DFT results

compound  space group  case  functional  result
barium tin antimonide Ba₄SnSb  I4₁/amd  -  r2SCAN  lowest plasma energy Ep over electric-field directions 1.82 eV; ratio of the two largest principal plasma energies (smaller/larger) 1; flat-surface solar absorptance 68 %; daylight transmittance at a film thickness of 10 nm 43 %; quasi-static Q_LSPR (−ε1/ε2) at 633 nm 0.00; reflectance at 633 nm 33 %
intermetallic SrPtSn  Pnma  wavelength: 827, thickness: 10  r2SCAN  lowest plasma energy Ep over electric-field directions 2.85 eV; ratio of the two largest principal plasma energies (smaller/larger) 0.92; reflectance at 827 nm 63 %; quasi-static Q_LSPR (−ε1/ε2) at 827 nm 0.58; lightness in CIE L*a*b* colour space 71; colour coordinate a* 9
Sc₂GeO₂  I4/mmm  -  r²SCAN+rVV10  lowest plasma energy Ep over electric-field directions 0.64 eV; ratio of the two largest principal plasma energies (smaller/larger) 1; flat-surface solar absorptance 44 %; daylight transmittance at a film thickness of 10 nm 84 %; quasi-static Q_LSPR (−ε1/ε2) at 633 nm 0.00; reflectance at 633 nm 66 %
calcium yttrium selenide Ca₂YSe₃  P3̄m1  -  r²SCAN+rVV10  lowest plasma energy Ep over electric-field directions 1.59 eV; ratio of the two largest principal plasma energies (smaller/larger) 1; flat-surface solar absorptance 63 %; daylight transmittance at a film thickness of 10 nm 93 %; quasi-static Q_LSPR (−ε1/ε2) at 633 nm 0.00; reflectance at 633 nm 7 %
half-Heusler MnPtSn  F-43m  -  r2SCAN  lowest plasma energy Ep over electric-field directions 6.36 eV; ratio of the two largest principal plasma energies (smaller/larger) 1; flat-surface solar absorptance 38 %; daylight transmittance at a film thickness of 10 nm 49 %; quasi-static Q_LSPR (−ε1/ε2) at 633 nm 0.11; reflectance at 633 nm 30 %
NiAs-type ScTe  -  -  r2SCAN  lowest plasma energy Ep over electric-field directions 2.66 eV; ratio of the two largest principal plasma energies (smaller/larger) 0.68; flat-surface solar absorptance 58 %; daylight transmittance at a film thickness of 200 nm 1 %; quasi-static Q_LSPR (−ε1/ε2) at 555 nm 0.00; reflectance at 555 nm 20 %
calcium bismuth oxide Ca₃Bi₂O  Cmcm  -  r²SCAN+rVV10  lowest plasma energy Ep over electric-field directions 0.11 eV; ratio of the two largest principal plasma energies (smaller/larger) 0.76; flat-surface solar absorptance 46 %; daylight transmittance at a film thickness of 10 nm 80 %; quasi-static Q_LSPR (−ε1/ε2) at 633 nm 0.00; reflectance at 633 nm 42 %
intermetallic Zr₅AlSn₂  I4/mcm  wavelength: 633, thickness: 10  PBEsol  lowest plasma energy Ep over electric-field directions 1.84 eV; ratio of the two largest principal plasma energies (smaller/larger) 0.58; reflectance at 633 nm 48 %; quasi-static Q_LSPR (−ε1/ε2) at 633 nm 0.00; lightness in CIE L*a*b* colour space 75; colour coordinate a* 0.00
intermetallic Sr₅Sn₃  I4/mcm  wavelength: 633, thickness: 10  PBEsol  lowest plasma energy Ep over electric-field directions 0.69 eV; ratio of the two largest principal plasma energies (smaller/larger) 1; reflectance at 633 nm 56 %; quasi-static Q_LSPR (−ε1/ε2) at 633 nm 0.00; lightness in CIE L*a*b* colour space 80; colour coordinate a* -3
calcium niobium oxide Ca₄Nb₂₅O₄₀  P2/m  -  r2SCAN  lowest plasma energy Ep over electric-field directions 1.29 eV; ratio of the two largest principal plasma energies (smaller/larger) 0.86; flat-surface solar absorptance 65 %; daylight transmittance at a film thickness of 10 nm 38 %; quasi-static Q_LSPR (−ε1/ε2) at 633 nm 0.00; reflectance at 633 nm 37 %
rubidium boride RbB₆  Pm3̄m  -  r2SCAN  lowest plasma energy Ep over electric-field directions 4.31 eV; ratio of the two largest principal plasma energies (smaller/larger) 1; flat-surface solar absorptance 46 %; daylight transmittance at a film thickness of 10 nm 96 %; quasi-static Q_LSPR (−ε1/ε2) at 800 nm 3.85; reflectance at 800 nm 83 %
fluorite-type CoSi₂  -  wavelength: 633, thickness: 10  PBEsol  lowest plasma energy Ep over electric-field directions 6.46 eV; ratio of the two largest principal plasma energies (smaller/larger) 1; reflectance at 633 nm 24 %; quasi-static Q_LSPR (−ε1/ε2) at 633 nm 0.00; lightness in CIE L*a*b* colour space 62; colour coordinate a* -2
sodium barium oxide NaBa₂O  Cmme  -  r2SCAN  lowest plasma energy Ep over electric-field directions 2.10 eV; ratio of the two largest principal plasma energies (smaller/larger) 0.89; flat-surface solar absorptance 45 %; daylight transmittance at a film thickness of 10 nm 81 %; quasi-static Q_LSPR (−ε1/ε2) at 633 nm 1.40; reflectance at 633 nm 60 %
calcium indium nitride Ca₂InN  Cmcm  wavelength: 633, thickness: 10  PBEsol  lowest plasma energy Ep over electric-field directions 0.57 eV; ratio of the two largest principal plasma energies (smaller/larger) 0.69; reflectance at 633 nm 47 %; quasi-static Q_LSPR (−ε1/ε2) at 633 nm 0.00; lightness in CIE L*a*b* colour space 72; colour coordinate a* 1
LaGeBi  Cmcm  wavelength: 633, thickness: 10  r2SCAN  lowest plasma energy Ep over electric-field directions 1.82 eV; ratio of the two largest principal plasma energies (smaller/larger) 0.87; reflectance at 633 nm 51 %; quasi-static Q_LSPR (−ε1/ε2) at 633 nm 0.00; lightness in CIE L*a*b* colour space 75; colour coordinate a* 3
zirconium molybdenum nitride ZrMo₃N₄  Pm3̄m  wavelength: 633, thickness: 10  PBEsol  lowest plasma energy Ep over electric-field directions 7.07 eV; ratio of the two largest principal plasma energies (smaller/larger) 1; reflectance at 633 nm 85 %; quasi-static Q_LSPR (−ε1/ε2) at 633 nm 2.49; lightness in CIE L*a*b* colour space 86; colour coordinate a* 10